- a free-standing (111) film of 2 cation layers cut from polar orthorhombic (Pca21) ZrO2, polar axis c, with 4 H2O taken up on each face and 1 × (H⁺ taken off on the positive face and H⁺ added on the negative face) per 46 Å² cell: HSE06 on r²SCAN+rVV10 geometries (remark: not checked against measurements; some molecules are loosely bound and turn easily; sensitive to the arrangement of H; the k-mesh can miss a band edge) EA (bulk band edge, positive polar face) 1.44 eV, electron affinity E_vac − EC (bulk EC, surface with negative bound polarization charge) 0.76 eV
- freestanding (101)-oriented Hf0.5Zr0.5O2 thin film 8 cation layers thick, cut from the ferroelectric orthorhombic Pca2_1 phase, polarized along c, alternating planes of hafnium and zirconium, ion pairs added at 1 per 37 Å², Cl⁻ on the positive face and H⁺ on the negative face: r²SCAN+rVV10 (remark: not checked against measurements; sensitive to the arrangement of H; the k-mesh can miss a band edge) EA (bulk band edge, positive polar face) 2.94 eV, electron affinity E_vac − EC (bulk EC, surface with negative bound polarization charge) 1.59 eV